Q: What does GGA-PBEsol give for the (010) surface of BaAgVTe3 (P21/m) (8.5 Å film)?
A: The magnetization M is 0.33 μB per atom.

Task: estimate the r²SCAN result for a slab cut parallel to the (010) plane of Pd5Fe (thickness t ≈ 11 Å).
Answer: magnetization M 0.87 μB per atom

Q: What does mBEEF give for Ag replacing Ta (Ag_Ta) in trirutile VTa2O6 (1 out of 8) (remark: not the ground state; doubtful: it includes the strain energy of another functional's geometry)?
A: The energy of substitution is 5.94 eV.

Q: What does r2SCAN+D3(BJ) give for a two-dimensional structure of GaInS2 (Cm, no. 8) (2 monolayers)?
A: The calculated direct gap Eg,dir is 2.647 eV.

Task: estimate the WC result for the (10-10) face of Ga2Co2Ge (P-3m1, no. 164) (6.8 Å thick film).
Answer: average DOS within approximately ±0.2 eV of the Fermi level 0.802 states/eV per atom

Q: What does GGA-PBEsol give for Au3Sn2Ge2 (C2/m) (remark: doubtful: it relaxed to a cell whose proportions differ from the given one's by over 8%)?
A: The E_f is -0.05 eV per atom.

Q: What does HSE06 give for a slab cut parallel to the (010) plane of IrMn2 (thickness t ≈ 7 Å) (remark: not the ground state)?
A: The calculated Eg is 0.00 eV.

Task: estimate the HSE06 result for the (110) face of Ga5YLa4 (P4/mmm, no. 123) (7.8 Å thick film).
Answer: calculated Eg 0.00 eV